Simulation summary

With PBEsol+D3(BJ), we obtain for GeS2 (space group I-42d) (biaxial ε_∥ = -1%, (100) plane) an average electron effective mass of 0.54 m_0.